Simulation summary

crystal  space group  case  functional  remark  average DOS within approximately ±0.4 eV of the Fermi level [states/eV per atom]
trigonal Pt1 Se3 Te1 Zr1  P3m1  Bi incorporated on the Te sublattice (Bi_Te), 1 of 4 replaced  r2SCAN+rVV10  -  0.342
HfTi4S5Se5  P3m1  As substituting for S (site 3 of 5), 20% As  r2SCAN+D3(BJ)  -  0.284
β-NiAl  -  -  PBE  -  0.442
hexagonal Mo1 Nb1 S4  P-6m2  (0001) biaxial strain, ε∥ = +3%  SCAN  -  0.364
trigonal ordered W0.5Mo0.5N  P3m1  -  PBE  -  0.689
Hf2ZrW3N6  P-6  -  PBE  -  0.118
hexagonal Pt2 Sn3  P6_3/mmc  -  PBE  doubtful  0.289
orthorhombic Al4 Ba1  Immm  (100) biaxial strain, ε∥ = -3%  PBE+D3  -  0.288
trigonal ordered TaMoS0.5Se3.5  P3m1  neutral Mo vacancy (V_Mo) (site 1 of 2), calculated in a cell of 36 atoms  r2SCAN+D3(BJ)  -  0.584
rhombohedral C1 Hf1 N1 Nb1  R3m  -  LDA  -  0.307
hexagonal Mo1 Te4 Ti1  P-6m2  Sb incorporated on the Te sublattice (Sb_Te) (next to 3 Mo), 25% Sb doping, +1.5% biaxial strain in the (0001) plane  LDA (VWN)  -  0.842
rhombohedral Ge2 Pb1 Si1  R3m  neutral H at an interstitial site (H_i), calculated in a cell of 28 atoms  PBE  -  0.228